Calculated properties

Calculations on AlMgLuCaLi$_{2}$N$_{4}$ (P2$_{1}$/c, #14) with DFT (r2SCAN) yield an energy of formation of -1.23 eV/atom.
Calculations on SeO2 (P42/mbc) with G₀W₀@r2SCAN (with r2SCAN's spin-orbit coupling added) yield a calculated least direct gap by G0W0 with spin-orbit coupling of 6.09 eV and a calculated excess of the least direct gap over the band gap by G0W0 with spin-orbit coupling of 0.29 eV.
Calculations on the (10-1) surface of Ca3LaHf4O12 (Pm) with DFT (r2SCAN) yield a surface energy of 1.13 J/m2.
Calculations on NiBi$_{2}$O$_{4}$ (P4/ncc, #130) with r2SCAN+U yield an energy of formation of -1.26 eV/atom.
Calculations on an AuHf(001) slab (P4/nmm, #129) with DFT (r2SCAN) yield a work function of 4.69 eV.
Calculations on an Al$_{3}$AgSc(131) slab (Cmmm, #65) with DFT (r2SCAN) yield a work function of 4.14 eV.
Calculations on bismuth telluride (Bi$_{2}$Te$_{3}$) (P$\bar{3}$1c, #163) with optB86b-vdW yield a density of 7.29 g/cm³ and an energy above competing phases of 18 meV/atom. In experiments on Bi2Te3 (R-3m), the density is 7.8587 g/cm³.
Calculations on AlGaTbNdO$_{6}$ (P$\bar{1}$, #2) with hybrid DFT (HSE06) yield a static permittivity of 18.5.
With DFT (r2SCAN), we obtain for BeLu$_{2}$O$_{4}$ (Pnma, #62) a calculated band gap of 4.16 eV.
Calculations on TaScN (P4/nmm, #129) with DFT (r2SCAN) yield an energy of formation of -1.37 eV/atom.
With DFT (r2SCAN), we obtain for Ga$_{2}$AgYb (Pnma, #62) a shear modulus of 44 GPa and a Young's modulus of 110 GPa.
Calculations on a H$_{\mathrm{i}}$ center in SnHf$_{7}$O$_{16}$ (P1, #1) with the study of a defect (r2SCAN, against HSE06's band edges) yield a defect's formation energy in mid-gap, under the growth that favours it of 0.75 eV.
Calculations on CoIr2 (P-6m2) with DFT (r2SCAN) yield a volume of 13.3 Å³/atom.
With GW (G₀W₀@r2SCAN), we obtain for boron nitride (BN) (P6$_{3}$mc, #186) (start: r²SCAN) a calculated band gap of 7.73 eV. Experimentally, BN (hexagonal, P63/mmc) has a band gap of 6.4 eV (approximate).
With r2SCAN+rVV10, we obtain for cubic antiperovskite Mg$_{3}$AsN a net moment of 0.00 μB/atom.
Calculations on an InCd$_{7}$Mg$_{23}$CuO$_{32}$(210) slab (P1, #1) with DFT (r2SCAN) (remark: may be polar) yield a surface energy of 1.19 J/m2.